Task: estimate the r2SCAN+U result for the iron gallium tin oxide FeGa2SnO6 (space group P1).
Answer: magnetization 0.44 T

Task: estimate the r2SCAN result for Sc6Fe2Co intermetallic (space group Immm).
Answer: magnetization 0.23 T and spin polarization ratio at the Fermi level 16 %